DFT results

1. NaO<sub>8</sub>V<sub>4</sub> (space group Cm, no. 8): r²SCAN+U ΔV/V<sub>0</sub> on Na insertion (V<sub>0</sub> = volume of the Na-free host) 0.2 %, average voltage for complete sodium deintercalation 2.81 V, average sodium binding energy E<sub>b</sub> 2.81 eV per atom, energy above competing phases after complete Na removal 54 meV per atom, maximum lattice strain upon complete sodium deintercalation 2.2 %